* Ba$_2$NdN$_2$ (R$\bar{3}$m, no. 166): r²SCAN+rVV10 (remark: 4f moments left out) net magnetic moment 0.00 μB/atom
* SrCaZrTiN$_4$ (P4mm, no. 99): HSEsol net magnetic moment 0.00 μB/atom
* Co$_5$GaSb$_2$ (P6$_3$mc, no. 186): r²SCAN net magnetic moment 0.64 μB/atom
* BaGe$_6$ (R$\bar{3}$m, no. 166): r²SCAN+rVV10 net magnetic moment 0.00 μB/atom